DFT results

[HSE] oxygen interstitial near the heterointerface of an amorphous Al2O3 film on amorphous InGaZn4O7, d = 6.7 Å from interface 1 into the a-InGaZn4O7, bonded to 2 O (charge +2), bonded to 1 Ga, 1 In and 2 Zn (charge -2) (remark: one site in one model; a metastable level; the glass itself may hold the carrier; this method missed its lab check): +1/0 CTL referenced to the VBM of amorphous Al2O3 = 0.51 eV, EC − Et (+1/0, a-Al2O3) = 4.93 eV, 0/-1 CTL referenced to the VBM of amorphous InGaZn4O7 = 2.09 eV, EC − Et (0/-1, a-InGaZn4O7) = 0.38 eV, 0/-1 CTL referenced to the VBM of amorphous Al2O3 = 1.75 eV, EC − Et (0/-1, a-Al2O3) = 3.68 eV
[HSE] an O vacancy with added NH near the interface of amorphous Al2O3 on amorphous SiO2, 1.2 Å into the amorphous Al2O3 from interface 1 (remark: one site in one model; the glass itself may hold the carrier; the passivant doesn't stay bonded at the defect; an unsure charge correction; this method missed its lab check): +4/+3 CTL referenced to the VBM of amorphous Al2O3 = 0.11 eV
[HSE] a Ge vacancy near the interface of Al2O3 on Ge(001), 4.7 Å into the Ge from interface 1, the upper (001) face of Ge against Al2O3, at a site bonded to 4 Ge (remark: one site in one model; one charge is only metastable; not converged with the cell's size; this method missed its lab check): 0/-2 CTL referenced to the VBM of amorphous Al2O3 = 2.25 eV, EC − Et (0/-2, a-Al2O3) = 3.19 eV, defect level (-1/-2) above EV of germanium = -0.12 eV, trap level depth Ec − Et for the -1/-2 transition, relative to Ec of germanium = 0.78 eV, -1/-2 CTL referenced to the VBM of amorphous Al2O3 = 2.16 eV, EC − Et (-1/-2, a-Al2O3) = 3.28 eV
[HSE] interstitial H near the interface of amorphous Al2O3 on ZnO(11-20), in ZnO, 0.8 Å from interface 1, +1 charge state attached to 1 O, -1 charge state attached to 2 Zn (remark: one site in one model; one charge is only metastable; not converged with the cell's size; its depth differs with its charge; this method missed its lab check): +1/-1 CTL referenced to the VBM of amorphous Al2O3 = 2.98 eV, EC − Et (+1/-1, a-Al2O3) = 2.46 eV